First-principles data

Calculations on the reaction GeH3SiH3(g) → GeH2SiH3* + H* (dissociative adsorption) at neighbouring atoms of two dimers in one row (bare Si and bare Si) on H/Si(001)-(2×1), H-covered everywhere but the reaction site (2.36 nm² cell) with r2SCAN+rVV10 yield a TS distance between the Ge and Si atoms that become bonded of 3.45 Å, a TS distance between the H and Si atoms that become bonded of 1.71 Å, a TS bond length of the Ge–H bond that is cleaved of 1.72 Å and a lower bound on ν_imag at the transition state of 24 1/cm.